Calculated properties

Calculations on an O vacancy near the SiO2/Si0.5Ge0.5(001) interface, Si0.5Ge0.5 coherently strained to Si (0.9 Å into the Si0.5Ge0.5 from interface 1, total charge 0, reaction: among the atoms of Si-Si + NH3, a step that breaks N-H and forms Si-H) with RPBE (remark: one path at one site in one model; not checked against measurements) yield a relative energy of the initial state (zero: separated neutral site and NH3 gas molecule) of 0.44 eV and a formation energy of the final state from the neutral site and gas-phase NH3 of 0.34 eV.